Simulation summary

HSE06 run on Hg5S4O14 (C2, #5) finished: calculated E_gap = 2.5 eV
r2SCAN+rVV10 run on Zn2Sn2As3P (C2), (310) surface finished: specific surface energy = 0.9 J/m^2
r2SCAN run on Mn3Co (Immm) finished: E_f = -0.1 eV per atom
HSE06 run on KScBr4 (P2/c, #13) finished: E_f = -1.9 eV per atom
r2SCAN with independent particles and PBE0's gap run on Ra2LuTaO6 (Fm-3m, #225), gap: own, wavelength: 266, thickness: 500 finished: polarization-dependent absorption edge shift = 0.00 eV, abs. coeff. (266 nm) = 0.00 per μm, photovoltaic efficiency limit for an absorber thickness of 500 nm = 0.0 %, electronic contribution to the relative permittivity at the independent-particle level = 3.96, Abbe no. = 48.6
r2SCAN run on BaZn2Ga2N4 (P4_2/m, #84) finished: E_f = -0.5 eV per atom
r2SCAN run on SrB2O4 (Pbcn) finished: bulk modulus B0 = 76 GPa
Boltzmann equation in r2SCAN+U run on lithium nickel dioxide (LiNiO2) (C2/m, #12), temperature: 300 finished: average phonon linewidth-to-frequency ratio at room temperature from the Boltzmann transport equation with r2SCAN+U = 2.19 %, relative contribution of phonon coherences to the lattice thermal conductivity at room temperature (BTE, r2SCAN+U) = 2.03 %
r2SCAN+rVV10 run on AgAl2AsTe2 (I-4m2, #119) finished: bulk modulus B0 = 58 GPa
r2SCAN+U run on CaCo3Ti4O12 (Im-3, #204) (remark: without LO-TO splitting) finished: highest optical phonon frequency at Γ = 755 cm⁻¹
r2SCAN+rVV10 run on WC-type zirconium monotelluride, (10-11) face finished: specific surface energy = 1.3 J/m^2
r2SCAN, at 300 K with vibrations run on Ac3Au3Sb4 (I-43d) finished: V(300 K) from r2SCAN with phonon contributions = 28.93 Å³ per atom
r2SCAN run on silver bismuth sulphide (AgBiS2) (R-3m, #166) finished: bulk modulus B0 = 68 GPa
r2SCAN run on Cu2Nb4O11 (Cc, #9) finished: volume per atom = 12 Å³ per atom
HSE06 run on NaLiTe (P4/nmm) finished: calculated E_gap = 3.1 eV
r2SCAN+rVV10 run on thallium indium selenide (TlInSe2) (R-3m, #166) finished: phonon thermal conductivity κph in the direction where it is highest, from the Boltzmann equation with r2SCAN at room temperature = 1.16 W/m·K
r2SCAN+rVV10 run on Sb5Se8 (F-43m, #216) finished: bulk modulus B0 = 32 GPa
r2SCAN+rVV10 run on BaAg2P4 (Fddd, #70) finished: D_calc = 5.25 g/cm^3, decomposition energy (negative if stable) = 36 meV/atom, E_coh = 3.71 eV per atom, DOS at EF = 0.08 per eV per atom
HSE06 run on MgCd3Te8 (R-3, #148) finished: calculated E_gap = 1.2 eV
r2SCAN, from the optical spectrum run on MgNiSi (Pnma) finished: intraband plasma frequency = 4.71 eV
r2SCAN+rVV10 run on GaAl2P3 (R3m, #160) finished: volume per atom = 20 Å³ per atom
an independent-particle absorption spectrum (r2SCAN+U) run on YCuO3 (Pnma) finished: photovoltaic efficiency limit for an absorber thickness of 100 nm = 12.8 %
r2SCAN+U run on Zn2W3O8 (P2_13, #198) finished: magnetic moment = 0.0 μB/atom
Boltzmann equation in PET-OMat, on a structure that the potential relaxed and DFT didn't run on NiPd4O5 (P4_2/m, #84), temperature: 300 (remark: without scattering by spins) finished: directionally averaged lattice contribution to the thermal conductivity at room temperature (MLFF + BTE) = 41.96 W/m·K, lattice thermal conductivity (LTC) along the highest-LTC direction, MLFF-based BTE, 300 K = 46.75 W/m·K, lowest directional lattice thermal conductivity at room temperature from the Boltzmann transport equation with a machine-learning interatomic potential = 39.57 W/m·K, lattice thermal conductivity anisotropy ratio κ_max/κ_min at room temperature (BTE, machine-learned potential) = 1.18, isotropic average of κl at room temperature in the absence of isotopic disorder (MLFF-based Boltzmann transport calculation) = 45.68 W/m·K, BTE-calculated a-axis lattice thermal conductivity κL at room temperature using a machine learning potential (MLP) = 39.57 W/m·K